formula & space group & case & theory & remark & EA [eV] \\
\hline
Cu2ZnI4 & I-42m & (101) surface, 10.6 Å film & PBEsol & - & 3.13 \\
monoclinic BiSbSeTe$_{2}$ & Cm, #8 & atomically thin sheet, layer count 1 & LDA & doubtful & 5.04 \\
orthorhombic GaAsO$_{4}$ & C222$_{1}$, #20 & (110) face, 5.0 Å thin film & r²SCAN & - & 4.46 \\
YWN3 & Pmc21 & (010) surface, 17.7 Å film & LDA & - & 3.89 \\
In$_{2}$Ga$_{2}$S$_{3}$Te$_{3}$ & - & atomically thin sheet & r²SCAN & doubtful & 4.75 \\
trigonal In$_{2}$Al$_{2}$P$_{3}$As & P3m1, #156 & (11-20) face, 10.1 Å thin film & sX-LDA & - & 3.93 \\
monoclinic Li$_{2}$PbO$_{3}$ & C2/c, #15 & (010) face, 13.9 Å thin film & HSEsol & - & 3.81 \\
tetragonal BaMgO$_{2}$ & P4/nmm, #129 & (100) face, 7.8 Å thin film & r²SCAN+D4 & - & 0.93 \\